First-principles data

reactant complex of the gas-phase ligand exchange MoO2Br2 + SiH3N(CH3)2 → MoO2(N(CH3)2)Br + SiH3Br, calculated as a singlet; ωB97M-V//ωB97X-D3(BJ) (remark: not checked against measurements); H_rel (298 K, separated reactants as zero): -58.1 kJ/mol
wurtzite-structure GaN containing 12.5 at.% lithium and 12.5 at.% niobium relative to total cations, fully relaxed, single Ga36Li6Nb6N48 SQS, single domain; r2SCAN meta-GGA (remark: not checked against measurements; the gap is narrow, which makes responses unsure); second-order elastic constant C11: 275 GPa; second-order elastic constant C12: 123 GPa; second-order elastic constant C13: 85 GPa; second-order elastic constant C33: 225 GPa; second-order elastic constant C44: 79 GPa
amorphous In-Ga-Zn oxide (In:Ga:Zn = 3:1:2), O atom (bonded to 3 In and 1 Zn; 2.52 Å from the defect) at an O vacancy (charge +2; the missing O was bonded to 3 In and 1 Ga; nearest metals Ga at 2.2 Å, In at 2.3 Å, In at 2.4 Å, In at 2.5 Å and Zn at 3.2 Å); HSE06 on r2SCAN geometries (remark: such values missed their lab check; a learned potential made the glass); ¹⁷O quadrupole coupling C_Q (eQV_zz/h): 2.15 MHz
the gas-phase ligand exchange MoBr4 + AlH3 → MoHBr3 + AlH2Br; ωB97X-D3(BJ); transition-state entropy at 298 K and 1 bar (relative to the separated reactants, triplet path): -145.3 J/(mol K); zero-point contribution to the transition-state enthalpy (relative to the separated reactants, triplet path): 12.4 kJ/mol
amorphous InGaZnO4 with 6.9 OH groups/nm², O atom (in CO2; bonded to C, and to In of the surface) of reacted CO2 (turned into CHO3 (with OH from the slab, on In and Zn)), adsorbate coverage of 0.86 per nm²; r2SCAN ΔSCF on r2SCAN+rVV10 geometries (remark: its lab check passed, but had no case like this; one small patch, and a learned potential made the glass; the surface is metastable, as it has a lower form; other products may be lower); O 1s BE (vs. E_vac of the adsorbate-free surface, one-point calibration to experiment): 537.01 eV; ΔE_B(O 1s) relative to the substrate line: 2.47 eV; initial-state contribution to the substrate-referenced oxygen 1s binding-energy shift: 0.97 eV; final-state term of ΔE_B(O 1s) relative to the substrate peak: 1.50 eV
tetragonal zinc orthostannate (Zn2SnO4) (P4122), point defect Ca(Zn), Wyckoff 4c, CN = 4 (O), d_avg = 1.99 Å; r2SCAN with HSE06 band edges; only stable charge state: 0.00 e
one O2 molecule on free-standing monolayer 1H-MoS2 with one S vacancy in the upper face; HSE06-D3(BJ) on r2SCAN+rVV10 geometries (remark: r2SCAN+rVV10 missed its lab check on the few such cases measured; bonds of the sheet break open; one such state, which may not be the lowest); energy relative to the free gas (dissociated and chemisorbed): -3.34 eV
tungsten-containing Σ = 13 (431)[-111] symmetrical tilt boundary in body-centred cubic Mo, Mo-site substitution, solute areal density 3.95 nm⁻²; LAK + Landauer transport (remark: the same calculation in r2SCAN missed its lab check on pure metals' clean boundaries; the solute hardly binds there; the solute's site lies off the boundary plane; may not be converged); added area-specific resistance vs. the undoped boundary: 0.015 fΩ m²; RA product: 0.878 fΩ m²; average reflection probability R: 50.0 %; G/A (Landauer): 0.5694 ×10¹⁵ S/m²
wurtzite-structure AlN containing 8.33 at.% magnesium and 8.33 at.% hafnium relative to total cations, (0001) thin film under -1% biaxial strain, one quasirandom Al40Mg4Hf4N48 supercell, monodomain state; r2SCAN+rVV10; clamped-ion contribution to the piezoelectric constant e33: -0.49 C m⁻²; e33 − e33^(0), with e33^(0) the clamped-ion term: 2.17 C m⁻²; clamped-ion elastic stiffness C33: 451 GPa
O dangling bond (backed by one Hf) with Cl in place of the O near the interface of amorphous HfO2 on monolayer WSe2, z = 1.3 Å into amorphous HfO2, with z = 0 at interface 1; r2SCAN+rVV10 (remark: one site in one model; shallow levels aren't counted); energetically favored charge state across the whole bandgap of monolayer (ML) WSe2: 0.00 e
tBuNH2 adsorbed on bare W(110), non-dissociative adsorption, θ = 0.88 nm⁻²; r2SCAN+rVV10; net charge of the adsorbed species by Bader partitioning: 0.03 e; adsorption-induced work function change: -1.25 eV
aqueous conversion of [Co(C2H2N3)(H2O)5]⁺ (octahedral, quartet, ligand bound by 1 ring N) to [Co(C2H2N3)(H2O)4]⁺ (trigonal bipyramidal, quartet, ligand bound by 1 ring N), balanced by liquid water; ligand, in any protonation state: 1,2,4-triazole; LC-ωPBE-D3(BJ)/SMD//B3LYP-D4 with no outer waters (remark: not checked against measurements); standard Gibbs free energy change at 25 °C: 7.8 kJ/mol
gas-phase dissociative electron attachment e⁻ + HfEtCl2 → HfEtCl + Cl⁻; PBE0-D3(BJ)//ωB97X-D3(BJ) (remark: not checked against measurements; the spin-orbit correction may lower a closed shell slightly too much); thermodynamic energy threshold E_thr at 0 K: 1.82 eV
regular C–C bond in the near-interface region of SiO2-covered 4H-SiC polar surfaces (structural model 4), interface 1 (SiO2 on the silicon face, (0001), of 4H-SiC), 1.1 Å into the 4H-SiC; HSE06 hybrid DFT (remark: one site in one model; the defect moves or rebonds away from this site; this method missed its lab check); thermodynamic transition level ε(+2/0) relative to the 4H-SiC valence band maximum: 0.10 eV
t-ZrO2 (101) slab in vacuum (P42/nmc, 5 cation layers), reference cell for hkl: 3.6 × 3.6 × 5.2 Å, O → NH substitutions per face: 2 per 45 Å²; one-shot HSE06 on r2SCAN+rVV10 orbitals and geometries (remark: not checked against measurements); surface formation energy (mean of both faces, relative to the crystal and free NH3 and H2O at 0 K): 1.85 J/m2; energy above the monoclinic bulk (space group P21/c), with NH3 and H2O referenced to the free molecules at 0 K: 621.2 meV per cation; relative energy of the parent bulk polymorph, referenced to bulk monoclinic P21/c: 96.6 meV per cation; reaction energy ΔE per replacement of O with NH on the pristine film, consuming NH3 and releasing H2O (negative if favourable): 0.977 eV
the gas-phase dissociative ionization e⁻ + CHF=CF → CHF + CF⁺ + 2 e⁻, parent molecule: 1,2-difluorovinyl radical; B2GP-PLYP-D3(BJ)//ωB97X-D3(BJ) (remark: not checked against measurements); thermodynamic energy threshold E_thr at 0 K: 13.72 eV
dissociation step *CH3N(CH3)NH → *N(CH3)2 + *NH on the (100) facet of TiN terminated by both N and Ti; harmonic transition-state theory on rev-vdW-DF2 (remark: this method missed its lab check on barriers); log10 of the rate constant of the forward reaction in s⁻¹ at 200 °C: 4.0; log10 of the rate constant of the forward reaction in s⁻¹ at 300 °C: 5.7; log10 of the rate constant of the forward reaction in s⁻¹ at 400 °C: 6.9; log10 of the reverse reaction rate per site in s⁻¹ at unit coverages and 300 °C: 0.0
the gas-phase dissociation WHCl2⁻ → WHCl + Cl⁻; ωB97M-V//ωB97X-D3(BJ) (remark: not checked against measurements); dissociation energy (T = 0 K): 2.73 eV
EI fragmentation of gaseous Ir(NO) to Ir⁺ (Ir(NO) + e⁻ → Ir⁺ + NO + 2e⁻); PBE0-D3(BJ)//ωB97X-D3(BJ) (remark: not checked against measurements; includes a large, rough spin-orbit shift; a ground state's spin is unsure); thermodynamic energy threshold E_thr at 0 K: 11.52 eV
CCN_ads → C2_ads + N_ads step on the Ru/Si-terminated surface of CsCl-type RuSi(110); harmonic transition-state theory on r2SCAN+rVV10//rev-vdW-DF2 (remark: the same calculation in rev-vdW-DF2 missed its lab check on barriers; a much lower path may exist); log10 of the rate constant of the forward reaction in s⁻¹ at 200 °C: -11.4; log10 of the rate constant of the forward reaction in s⁻¹ at 300 °C: -7.4; log10 of the rate constant of the forward reaction in s⁻¹ at 400 °C: -4.6; log10 of the reverse reaction rate per site in s⁻¹ at unit coverages and 300 °C: -2.1
silicon–tin neutral-atom pair in isolation, lowest state found, E(AB) − E(A) − E(B); scalar-relativistic r2SCAN (remark: not checked against measurements); two-body interaction energy at 2.2 Å separation: -2.413 eV
conversion of surface-bound Me-amd and CH3CH2OH into surface-bound HMe-amd and CH3CH2O on nickel (111), HMe-amd: N,N'-dimethylacetamidine, Me-amd: N,N'-dimethylacetamidinate; harmonic transition-state theory on RPBE//rev-vdW-DF2; base-10 logarithm of the per-site forward rate constant in s⁻¹ at 200 °C and unit coverages: 5.2; base-10 logarithm of the per-site forward rate constant in s⁻¹ at 300 °C and unit coverages: 6.2; base-10 logarithm of the per-site forward rate constant in s⁻¹ at 400 °C and unit coverages: 6.9; log10 of the reverse reaction rate per site in s⁻¹ at unit coverages and 300 °C: 9.6
amorphous TiO2 with 4.1 OH/nm², reaction O-H* + MoO2Cl2 → O-MoO2Cl* + HCl at a full inhibitor layer of butylphosphonic acid (bound by BuPO3H2 + OH* → PC4H10O3* + H2O; 3.4 per nm²), less one molecule per cell,, 1.46 nm² supercell; r2SCAN+rVV10 (remark: not checked against measurements; a lower path may exist; an unconfirmed saddle; one patch of a glass that a learned potential made; the reference layer relaxed to a lower form); apparent barrier (transition state vs. separated reactants): 0.42 eV; E_a from the adsorbed state: 1.30 eV; inhibitor-induced shift in transition-state energy (inhibited minus uninhibited surface, each at its best site): 1.29 eV
rutile TiO2 with 2 Sc for Ti and 1 O vacancy in 8 formula units, lowest arrangement found, (101) film clamped to the lattice of RuO2, space group P1; r2SCAN+rVV10 (remark: not checked against measurements); normalized projection of the VBM onto O atoms: 0.98; fraction of Ti character at the bottom of the conduction band: 0.90; fraction of O character at the bottom of the conduction band: 0.08
surface reaction CH3OH(ads) + O(ads) → CH3O(ads) + OH(ads) on Ru(0001); r2SCAN+rVV10//rev-vdW-DF2 (remark: not checked against measurements); reaction energy at infinite separation of the adsorbed species: 0.04 eV
the gas-phase ion-pair formation e⁻ + GaEt2Cl → GaEt2⁺ + Cl⁻ + e⁻; B2GP-PLYP-D3(BJ)//ωB97X-D3(BJ) (remark: not checked against measurements); thermodynamic energy threshold E_thr at 0 K: 6.92 eV
AlB2-type NbB2 (P6/mmm); r2SCAN + Boltzmann transport with electron-phonon scattering (remark: this method missed its lab check on Hall coefficients for a constant mean free path); ordinary Hall coefficient R_0 at 295 K in a weak field parallel to a (negative for electron-like carriers): -1.08 ×10⁻¹⁰ m³/C; 295 K low-field ordinary Hall coefficient (B along c, electrons negative, holes positive): -0.637 ×10⁻¹⁰ m³/C; ordinary Hall effect (OHE) coefficient averaged over orientations at 295 K (weak field, negative for electrons): -0.933 ×10⁻¹⁰ m³/C; phonon-limited Hall mobility at 295 K from direction-averaged transport coefficients: 9.5 cm²/(V s)
dissociative attachment of a free electron to Ir(O)H2 (gas phase, products IrH2⁻ and O); PBE0-D3(BJ)//ωB97X-D3(BJ) (remark: not checked against measurements; a ground state's spin is unsure); thermodynamic energy threshold E_thr at 0 K: 3.65 eV
hydroxylated wurtzite ZnO(10-10), with 3.0 terminal OH, 3.0 bridging OH and 3.0 H2O per nm², band of the rock of OH2 bonded to Zn (mixed with the wag of OH2 bonded to Zn; bend of OH bonded to three Zn; 4 modes per cell), 1.3 nm² cell; DFT (PBEsol) (remark: not checked against measurements; rough, from few k-points); total in-plane IR intensity per cell (both components added): 610 km/mol
native copper oxide modeled as Cu2O(100) with 5.6 bridging OH nm⁻², reaction O-H* + Ru(cymene)(chd) → O-Ru(chd)(cymene·H)* (Ru(cymene)(chd) = (1,3-cyclohexadiene)(p-cymene)ruthenium), 1.43 nm² supercell; HSE06-D3(BJ)//r2SCAN+rVV10 (remark: r2SCAN+rVV10 missed its lab check on barriers; a lower path may exist; crowded by its periodic images); E_a from the adsorbed state: 2.24 eV
gas-phase reaction SF5 → SF4 + F; PBE0-D3(BJ); S-F bond length to the leaving ligand in the reactant: 1.605 Å; cumulative Wiberg-Mayer bond order of the leaving ligand to the remaining fragment: 0.65; relaxed bond force constant k_relaxed for the bond that dissociates: 366 N/m; Bader charge of the leaving ligand in the reactant: -0.65 e; non-ZPE-corrected dissociation energy to fragments in their unrelaxed geometries: 206 kJ/mol
gas-phase DEA channel NiBr(NH2) + e⁻ → NiBr + NH2⁻; ωB97M-V//ωB97X-D3(BJ) (remark: not checked against measurements); thermodynamic energy threshold E_thr at 0 K: 2.27 eV